| compound | symmetry | functional | magnetization M [μB/atom] |
|---|---|---|---|
| As₂O₃Te₂Cl₈ | P4̄3m | r2SCAN+rVV10 | 0.00 |
| CaSnH | P4/nmm | DFT (PBEsol) | 0.00 |
| Ta₂BSe₂ | R3̄m | r2SCAN+D4 | 0.00 |
| Na₇Hf₆F₃₁ | R3̄ | r2SCAN meta-GGA | 0.00 |
| LiNbO2F2 | C2 | r2SCAN+rVV10 | 0.00 |
| ThSe₂ | P2₁/m | rev-vdW-DF2 | 0.00 |
| LiRhCu | P3m1 | DFT (PBE) | 0.00 |
| NaZn₂ScS₄ | Pmn2₁ | r2SCAN meta-GGA | 0.00 |